{"formula": "clean (111) surface of copper", "case": "reaction HfCp(NMe2)3 → C11H22HfN3* + H* (by C-H scission; HfCp(NMe2)3 = (cyclopentadienyl)tris(dimethylamido)hafnium) at a full inhibitor layer of thiophene (bound by thiophene → C4H3S* + ½ H2; 4.7 per nm²), 1.48 nm² cell", "xc": "optB88-vdW//r²SCAN+rVV10", "remark": "not checked against measurements; a product has no bond to the surface, and might desorb", "E(adsorbed products) − E(separated reactants) [eV]": 0.46}